First-principles data

tetragonal Ca₅Mg₄In (space group P4/mmm, #123) by r2SCAN meta-GGA → plasma frequency 4.92 eV, rms Fermi velocity 6.37 ×10⁵ m/s, resistivity times mean free path 13.9 ×10⁻¹⁶ Ω m², lowest plasma frequency 4.69 eV, highest plasma frequency 5.03 eV, resistivity times mean free path along best axis 13.3 ×10⁻¹⁶ Ω m²